Al2CdGeO6 (space group R3) | SevenNet-l3i5 (machine-learned potential) | c44: 74.15 GPa | isotropic Poisson ratio (VRH): 0.298 | longitudinal wave speed cL in a polycrystal: 7.412 km/s | aggregate shear-wave velocity VS: 3.977 km/s | Debye temperature from elastic constants: 613.3 K
Pb2Se3Sn (space group P-3m1) | DFT (PBEsol) (remark: doubtful) | c44: 50.45 GPa | isotropic Poisson ratio (VRH): 0.262 | longitudinal wave speed cL in a polycrystal: 3.551 km/s | aggregate shear-wave velocity VS: 2.017 km/s | Debye temperature from elastic constants: 221.0 K
YAg2B2C (space group I4/mmm) | PET-OMat-S (machine-learned potential) | c44: 19.37 GPa | isotropic Poisson ratio (VRH): 0.403 | longitudinal wave speed cL in a polycrystal: 4.920 km/s | aggregate shear-wave velocity VS: 1.980 km/s | Debye temperature from elastic constants: 278.1 K
RbNi2As2 (space group I4/mmm) | SevenNet-0 (machine-learned potential) (remark: doubtful: it relaxed to a cell whose proportions differ from the given one's by over 8%) | c44: 20.58 GPa | isotropic Poisson ratio (VRH): 0.304 | longitudinal wave speed cL in a polycrystal: 3.530 km/s | aggregate shear-wave velocity VS: 1.874 km/s | Debye temperature from elastic constants: 226.5 K
Fe5Co4Pd (space group P4/mmm) | SevenNet-0 (machine-learned potential) (remark: doubtful: it relaxed to a cell whose proportions differ from the given one's by over 8%) | c44: 72.38 GPa | isotropic Poisson ratio (VRH): 0.329 | longitudinal wave speed cL in a polycrystal: 4.271 km/s | aggregate shear-wave velocity VS: 2.154 km/s | Debye temperature from elastic constants: 314.8 K
Mg3S2Te (space group P3m1) | PET-OMAD-S (machine-learned potential) | c44: 12.49 GPa | isotropic Poisson ratio (VRH): 0.355 | longitudinal wave speed cL in a polycrystal: 4.844 km/s | aggregate shear-wave velocity VS: 2.297 km/s | Debye temperature from elastic constants: 260.5 K
BaGe2O6Sr (space group P4/mmm) | DFT (PBE) | c44: 136.3 GPa
N4NbTiV2 (space group P3m1) | PET-OMat-S (machine-learned potential) | c44: 82.85 GPa
Mo2RhNiAl4 (space group R-3m) | MACE-MPA-0 (machine-learned potential) | c44: 32.98 GPa | isotropic Poisson ratio (VRH): 0.364 | longitudinal wave speed cL in a polycrystal: 5.967 km/s | aggregate shear-wave velocity VS: 2.760 km/s | Debye temperature from elastic constants: 385.6 K
simple cubic Bi (space group Pm-3m) | RPBE+D3 | c44: 6.28 GPa | isotropic Poisson ratio (VRH): 0.331 [experiment: Bi (rhombohedral): Poisson's ratio 0.33 (polycrystal, derived from measured elastic moduli)]
O2Ti (space group P3221) | rigid-ion Morse (force field) | c44: 11.73 GPa | isotropic Poisson ratio (VRH): 0.406 | longitudinal wave speed cL in a polycrystal: 7.007 km/s | aggregate shear-wave velocity VS: 2.783 km/s | Debye temperature from elastic constants: 350.7 K [experiment: O2Ti (phase not stated): transverse speed of sound 5.15 km/s (isotropic average), Debye temperature 781 K (298 K, from elastic constants, sound velocities); O2Ti (rutile, P42/mnm): longitudinal speed of sound 9.26 km/s (polycrystal, Hill average from single-crystal data); O2Ti (tetragonal): Poisson's ratio 0.268 (polycrystal, 293 K)]
β-PbO2 (space group P42/mnm) | r2SCAN+D3(BJ) | c44: 49.02 GPa | isotropic Poisson ratio (VRH): 0.351